DFT results

Compound & Symmetry & Case & lab value & Functional & Remark & Result \\
\hline
Fr$_{3}$K$_{2}$AgSb$_{2}$ & R$\bar{3}$m & phosphorus replacing antimony (P$_\text{Sb}$), 1 in every 8 substituted & - & DD-r²SCANH & - & calculated maximum bandgap in the neighbourhood of the Fermi energy 1.632 eV; calculated highest occupied to lowest unoccupied eigenvalue gap 1.632 eV \\
Ga$_{3}$AlP$_{2}$As$_{2}$ & Amm2 & antimony replacing arsenic (Sb$_\text{As}$), 1 in every 8 substituted & - & HSE06 & - & calculated maximum bandgap in the neighbourhood of the Fermi energy 1.764 eV; calculated highest occupied to lowest unoccupied eigenvalue gap 1.764 eV \\
Ba$_{2}$MgS$_{2}$I$_{2}$ & I4/mmm & - & - & r²SCAN & - & calculated maximum bandgap in the neighbourhood of the Fermi energy 2.790 eV; calculated highest occupied to lowest unoccupied eigenvalue gap 2.790 eV \\
MnTa$_{2}$F$_{12}$ & - & neutral fluorine vacancy defect (Vac$_\text{F}$) (site 6 of 6) in a sheet, 30 atoms/cell & - & HSEsol & - & calculated maximum bandgap in the neighbourhood of the Fermi energy 2.769 eV; calculated highest occupied to lowest unoccupied eigenvalue gap 2.769 eV; total spin magnetic moment of the cell 11 Bohr magnetons; maximum site-projected spin moment 4.656 Bohr magnetons \\
zinc blende ZnS & - & cobalt replacing zinc (Co$_\text{Zn}$), doped with 6.25% cobalt & undoped ZnS (β, zincblende, F-43m): band gap 3.84 eV & vdW-DF-C09 & - & calculated maximum bandgap in the neighbourhood of the Fermi energy 0.894 eV; calculated highest occupied to lowest unoccupied eigenvalue gap 0.894 eV \\
In$_{4}$Ga$_{4}$P$_{3}$As$_{5}$ & Pm & carbon replacing arsenic (C$_\text{As}$) (site 3 of 5), 1 in every 10 substituted & - & HSE06 & - & calculated maximum bandgap in the neighbourhood of the Fermi energy 0.869 eV; calculated highest occupied to lowest unoccupied eigenvalue gap 0.000 eV \\
zinc molybdenum oxide (ZnMoO$_{4}$) & C2/m & neutral interstitial krypton (Kr$_\text{i}$), 24 atoms/cell & undoped ZnMoO4 (wolframite, P2/c): band gap 3.22 eV & DD-RSH-CAM & - & calculated maximum bandgap in the neighbourhood of the Fermi energy 6.415 eV; calculated highest occupied to lowest unoccupied eigenvalue gap 6.415 eV \\
Sn2Ge4SeTe5 & P1 & neutral Sn vacancy (next to 1 Se and 5 Te), 24-atom cell & - & mTASK & - & calculated maximum bandgap in the neighbourhood of the Fermi energy 0.444 eV; calculated highest occupied to lowest unoccupied eigenvalue gap 0.000 eV \\
hexagonal perovskite Ba$_{5}$Nb$_{4}$O$_{15}$ & - & iridium replacing niobium (Ir$_\text{Nb}$) (6-fold site), 1 in every 4 substituted & undoped Ba5Nb4O15 (P-3m1): band gap 3.8 eV & PBEsol0 & doubtful: the run may have ended in a false, metastable or unconverged electronic or spin state & calculated maximum bandgap in the neighbourhood of the Fermi energy 2.301 eV; calculated highest occupied to lowest unoccupied eigenvalue gap 0.000 eV; maximum site-projected spin moment 0.970 Bohr magnetons \\
MoZnInF$_{6}$ & P312 & neutral native molybdenum interstitial (Mo$_\text{i}$), 27 atoms/cell & - & PBEsol & - & calculated maximum bandgap in the neighbourhood of the Fermi energy 0.947 eV; calculated highest occupied to lowest unoccupied eigenvalue gap 0.947 eV \\
two-layer pseudowollastonite (monocalcium silicate) & - & indium replacing calcium (In$_\text{Ca}$) (site 2 of 2), 1 in every 6 substituted & - & optB88-vdW & doubtful & calculated maximum bandgap in the neighbourhood of the Fermi energy 2.322 eV \\
LiLuC$_{2}$O$_{6}$ & R$\bar{3}$ & indium replacing lutetium (In$_\text{Lu}$), 1 in every 4 substituted & - & HSE06 & - & calculated maximum bandgap in the neighbourhood of the Fermi energy 6.024 eV; calculated highest occupied to lowest unoccupied eigenvalue gap 6.024 eV \\
Cd$_{5}$ZnS$_{5}$Te & Cm & indium replacing cadmium (In$_\text{Cd}$) (site 2 of 5), doped with 10% indium & - & PBEsol & - & calculated maximum bandgap in the neighbourhood of the Fermi energy 0.303 eV; calculated highest occupied to lowest unoccupied eigenvalue gap 0.000 eV \\
LiOsF$_{6}$ & R$\bar{3}$ & chlorine replacing fluorine (Cl$_\text{F}$), doped with 16.7% chlorine & - & B1WC & - & calculated maximum bandgap in the neighbourhood of the Fermi energy 2.518 eV; calculated highest occupied to lowest unoccupied eigenvalue gap 2.518 eV; total spin magnetic moment of the cell 3 Bohr magnetons; maximum site-projected spin moment 2.208 Bohr magnetons \\
Li$_{2}$SnS$_{3}$ & C2/c & - & band gap 2.38 eV (monoclinic) & HSE06 & - & calculated maximum bandgap in the neighbourhood of the Fermi energy 2.400 eV; calculated highest occupied to lowest unoccupied eigenvalue gap 2.400 eV \\
SrNbNO$_{2}$ & P4mm & arsenic replacing nitrogen (As$_\text{N}$), 1 in every 8 substituted & undoped SrNbNO2 (phase not stated): band gap 1.8 eV & SCAN+rVV10 & - & calculated maximum bandgap in the neighbourhood of the Fermi energy 1.302 eV; calculated highest occupied to lowest unoccupied eigenvalue gap 1.302 eV \\